Simulation summary

## RhPdCuIn [F-43m], Ru substituting for Rh, 1 in 8
HSE results
remark: doubtful
substitutional energy: 1.77 eV

## BaCaZn [P4/nmm], Ag substituting for Zn, 1 in 8
r²SCAN results
substitutional energy: -0.07 eV

## InGa3P3As [R3m], Si substituting for As, 1 in 4
mBEEF results
remark: doubtful: it includes the strain energy of another functional's geometry
substitutional energy: 1.46 eV

## hexagonal InGaS3 [P61, #169], cadmium replacing indium, 1 out of 6
HSE results
remark: doubtful: it includes the strain energy of another functional's geometry
substitutional energy: 1.73 eV

## orthorhombic MoIr2Rh [Cmcm, #63], nickel replacing rhodium, 1 out of 8
MACE-MPA-0 (machine-learned potential) results
substitutional energy: 0.36 eV

## Cu3SbSe4 [I-42m], Ta substituting for Sb, 1 in 4
r2SCAN+SOC results
remark: doubtful: it includes the strain energy of another functional's geometry
substitutional energy: -1.54 eV

## D022 vanadium trialuminide, palladium replacing vanadium, 1 out of 9
HSE results
remark: doubtful: it includes the strain energy of another functional's geometry
substitutional energy: 0.20 eV

## monoclinic NaMnSi2O6 [C2/c, #15], platinum replacing manganese, 1 out of 4
r2SCAN+rVV10 results
remark: doubtful: it includes the strain energy of another functional's geometry
substitutional energy: 5.31 eV

## orthorhombic Ba2Pt5Au5 [Pmmm, #47], silver replacing gold (6-fold site), 1 out of 10
GGA-PBEsol results
substitutional energy: 0.26 eV

## monoclinic Si7C3 [Cm, #8], antimony replacing silicon (site 4 of 7), 1 out of 21
HSE results
substitutional energy: 1.64 eV

## orthorhombic cadmium diphosphide (CdP2) [Pna21, #33], magnesium replacing cadmium, 1 out of 8
HSE results
substitutional energy: -0.79 eV

## orthorhombic Mo3ReS6Se2 [Imm2, #44], tantalum replacing molybdenum (next to 6 S), 1 out of 6
r2SCAN+D3(BJ) results
substitutional energy: -2.12 eV

## rhombohedral Sc3InC [R-3m, #166], phosphorus replacing carbon, 1 out of 7
WC results
remark: doubtful: it includes the strain energy of another functional's geometry
substitutional energy: -0.40 eV

## orthorhombic inverse perovskite Sr3SiO, germanium replacing silicon, 1 out of 8
PET-OMat-S (machine-learned potential) results
substitutional energy: -0.52 eV

## tetragonal Ir2Zn2Ga [P4/mbm, #127], indium replacing zinc, 1 out of 12
HSE results
substitutional energy: 0.21 eV

## monoclinic ScIn3Ga4N8 [Pm, #6], carbon replacing nitrogen (site 8 of 8), 1 out of 16
r²SCAN results
substitutional energy: 3.17 eV

## epsilon-molybdenum trioxide, cobalt replacing molybdenum, 1 out of 8
r²SCAN results
remark: doubtful: it includes the strain energy of another functional's geometry
substitutional energy: 7.53 eV

## tetragonal Co2CuSi2 [P4/mbm, #127], iron replacing cobalt, 1 out of 12
r2SCAN+rVV10 results
substitutional energy: 0.57 eV

## trigonal Ga4Al2P3Sb3 [P3m1, #156], lead replacing gallium (site 2 of 4), 1 out of 12
vdW-DF3-opt2 results
remark: doubtful: it includes the strain energy of another functional's geometry
substitutional energy: 1.66 eV

## tetragonal YIr2GaSi [P4/nmm, #129], lutetium replacing yttrium, 1 out of 8
r2SCAN+SOC results
substitutional energy: 0.17 eV

## triclinic Pt5Cu3 [P1, #1], cobalt replacing platinum (site 4 of 5), 1 out of 15
PET-OMat-S (machine-learned potential) results
substitutional energy: 0.21 eV

## tetragonal Ta8Ag [I4/mmm, #139], indium replacing silver, 1 out of 5
HSE results
substitutional energy: -0.80 eV

## orthorhombic Cd4STe3 [Amm2, #38], arsenic replacing tellurium (site 2 of 2), 1 out of 12
r²SCAN results
substitutional energy: 1.58 eV

## orthorhombic Pb4S3Se [Cmmm, #65], phosphorus replacing sulfur (site 3 of 3), 1 out of 12
r2SCAN+SOC results
substitutional energy: 1.84 eV